Computed values

Pd2Si [P4/nmm] by HSE06 (remark: doubtful: it includes the strain energy of another functional's geometry) → E_form -0.8 eV/atom [measured: Pd2Si (P-62m): formation enthalpy = -240.2 kJ/mol]
Al2Ni5Pd6Pt3 [No. 5] by EAM (force field) → arithmetic mean of the Voigt and Reuss shear moduli 54.17 GPa, modulus of elasticity (Hill average) 148.0 GPa, highest Gamma-point phonon wavenumber of the calculated cell 312.0 cm⁻¹, alloy formation enthalpy from the I4/mmm parent compounds Pt4Pd3Al and Ni4Pd3Al -21.37 meV per atom, Hill-averaged Poisson ratio 0.366, aggregate compressional wave velocity VP 4.645 km/s
Al2Rh [No. 225] by PBEsol → volume 16 Å³ per atom
CGe3Si4 [No. 25], Si-site Pb (site 8 of 8), 6.25% Pb by GFN1-xTB (tight binding) → density of states within about 0.4 eV of the Fermi energy 0.146 states/eV per atom
CdHg2MgTe4 (11-20) surface [No. 160], 11.5 Å film by r2SCAN → ionization potential 5.4 eV
L21 AlCu2Ti, Cu-site Re, 1 in 16 by HSE06 (remark: doubtful: it includes the strain energy of another functional's geometry) → substitution energy -0.3 eV
MgLaSc2Pd4 [R-3m] by r2SCAN → density of states within about 0.2 eV of the Fermi energy 0.651 states/eV per atom
Mg2N4SiSn [No. 4], N-site C (site 4 of 4), 1 in 16 by r2SCAN+D3(BJ) → substitution energy 3.7 eV
F3OW, free-standing 2D crystal by PBEsol → density of states within about 0.4 eV of the Fermi energy 0.576 states/eV per atom
Ni12Pt2Si7 [No. 174], neutral Pt vacancy (site 1 of 2), 42-atom cell by PBEsol → density of states within about 0.4 eV of the Fermi energy 0.471 states/eV per atom
Fe4Si3Ti [No. 123], Si-site N (site 3 of 3), 1 in 12 by r2SCAN → cell parameter a 3.944 Å, c-axis length 5.553 Å, average distance from the dopant site to its 8 nearest neighbors 2.327 Å, relative variation of the volume per atom 1.024 %
Ca3LaMg4 (1 1 0) surface [No. 123], 5.5 Å film by HSE06 → E_vac − EF 3.1 eV
TiVN2 [P4/mmm] by vdW-DF-cx → bulk modulus B0 308 GPa
UAs [Fm-3m], Si substituting for As, 1 in 16 by r2SCAN → density of states within about 0.4 eV of the Fermi energy 1.446 states/eV per atom, DOS spin polarization near EF 68.97 %, M_tot per cell 38.74 Bohr magnetons, maximum site-projected spin moment 2.345 Bohr magnetons
HfZrSn [P4/nmm] by PBEsol → E_form -0.5 eV/atom
InSc7 [No. 225], neutral In antisite on the Sc site (next to 2 In and 10 Sc), 32-atom cell by rMS-RPBEl → density of states within about 0.4 eV of the Fermi energy 1.422 states/eV per atom
Y4ZnGa3 [Imm2] by r2SCAN+SOC → density of states within about 0.2 eV of the Fermi energy 0.754 states/eV per atom
Co2Rh7 (10-10) surface [No. 162], 7.9 Å film by r2SCAN (remark: not the ground state) → E_vac − EF 4.4 eV
Hf6PtSn [No. 200], neutral Hf antisite on the Pt site, 32-atom cell by PBEsol → density of states within about 0.4 eV of the Fermi energy 1.089 states/eV per atom
Mg3Pt2Zr [No. 26], neutral Mg vacancy (next to 8 Mg, 5 Pt and 2 Zr), 24-atom cell by r2SCAN → average outward displacement of the defect's nearest neighbors 0.000 Å, maximum host-atom displacement 0.214 Å
As3K2Mo3 [No. 187], neutral As antisite on the Mo site (site 1 of 2), 32-atom cell, from the pure elements by LDA (remark: doubtful: it includes the strain energy of another functional's geometry) → energy of formation 1.2 eV
BiHfZr [No. 62], Bi-site Pb, 1 in 8 by MS-B86bl → density of states within about 0.4 eV of the Fermi energy 0.812 states/eV per atom
SnSe2 [Fdd2] by PBEsol → crystal density 4.571 g/cm3, average distance from each atom to its closest neighbor 2.545 Å, cell parameter a 13.26 Å, b 24.80 Å, c-axis length 7.339 Å, average distance from Sn to its 4 nearest neighbors 2.548 Å [measured: SnSe2 (trigonal, P-3m1): density = 6.01 g/cm³]
PtSiZr [No. 62], Si-site As, 1 in 8 by HSE06 → substitution energy 0.5 eV